Simulation summary

β-Si3N4(0001) with 6.0 NH2/nm² and 6.0 NH/nm², band of the antisymmetric N-H stretch of weakly hydrogen-bonded NH2 bonded to Si (5 modes per cell) at the reacting site before the step N-H* + Hf(NMe2)4 → N-Hf(NMe2)3* + HNMe2, 1.5 nm² cell | r2SCAN+rVV10 (remark: such values missed their lab check in r2SCAN+rVV10; rough for a hydrogen-bonded group) | anharmonic vibrational frequency in the Morse approximation 3442 1/cm